Calculated properties

Compound & Space group & System & Functional & Remark & Activation energy of diffusion at a fixed vacancy concentration [eV] \\
\hline
cubic ruthenium aluminide (RuAl) & Pm$\bar{3}$m, cubic & vacancy-mediated Ir diffusion, substituting for Al, as a complex with a vacant Al site & PBEsol on r2SCAN geometries & the same calculation in r2SCAN missed its lab check; an upper bound; the vacancy wasn't relaxed in its final electronic state & 3.04 \\
trigonal diniobium nitride (Nb$_{2}$N) & P$\bar{3}$1m, trigonal & vacancy-mediated Pd diffusion, substituting for Nb, as a complex with a vacant Nb site & optB86b-vdW on r2SCAN geometries & the same calculation in r2SCAN missed its lab check & 2.77 \\
hexagonal zirconium diboride (ZrB$_{2}$) & P6/mmm, hexagonal & vacancy-mediated Na diffusion, substituting for Zr, as a complex with a vacant Zr site & DFT (r2SCAN) & this method missed its lab check; may not be converged with the cell's size; a lower, disordered structure isn't counted & 5.40 \\
tetragonal iridium oxide (IrO$_{2}$) & P4$_{2}$/mnm, tetragonal & vacancy-mediated Zn diffusion, substituting for Ir, as a complex with a vacant Ir site & PBEsol on r2SCAN geometries & the same calculation in r2SCAN missed its lab check; a structure wasn't relaxed in its final electronic state & 4.12 \\
PtAl2 & Fm-3m & Au migration by the vacancy mechanism, on Al's site, paired with a vacancy of Al & RPBE on r2SCAN geometries & the same calculation in r2SCAN missed its lab check; an upper bound & 0.77 \\
tetragonal titanium trialuminide (TiAl$_{3}$) & I4/mmm, tetragonal & vacancy-mediated Re diffusion, begun from Re on an Al site and an Al vacancy, lowest pair configuration with Re relocated to an Ti site & optB86b-vdW on r2SCAN geometries & the same calculation in r2SCAN missed its lab check & 0.73 \\
hexagonal tungsten carbide (WC) & P$\bar{6}$m2, hexagonal & vacancy-mediated Ga diffusion, substituting for C, as a complex with a vacant C site & optB86b-vdW on r2SCAN geometries & the same calculation in r2SCAN missed its lab check & 2.82 \\
RuSi & Pm-3m & Mn migration by the vacancy mechanism, on Ru's site, paired with a vacancy of Ru & PBEsol on r2SCAN geometries & the same calculation in r2SCAN missed its lab check; an upper bound; sensitive to the numerical settings & 4.36 \\
cubic IrAl & Pm$\bar{3}$m, cubic & vacancy-mediated Nb diffusion, substituting for Al, as a complex with a vacant Al site & DFT (r2SCAN) & this method missed its lab check; the ideal crystal is unstable in this method; may not be converged with the cell's size & 3.25 \\
trigonal ditungsten carbide (W$_{2}$C) & P$\bar{3}$1m, trigonal & vacancy-mediated Sb diffusion, substituting for W, as a complex with a vacant W site & RPBE on r2SCAN geometries & the same calculation in r2SCAN missed its lab check & 1.91 \\
Ni2Al3 & P-3m1 & Cu migration by the vacancy mechanism, on Ni's site, paired with a vacancy of Ni & DFT (r2SCAN) & this method missed its lab check & 2.82 \\
orthorhombic titanium disilicide (TiSi$_{2}$) & Cmcm, orthorhombic & vacancy-mediated Mg diffusion, on the Si site, paired with a V_Si, axes a < c < b & PBEsol on r2SCAN geometries & the same calculation in r2SCAN missed its lab check & 0.58 \\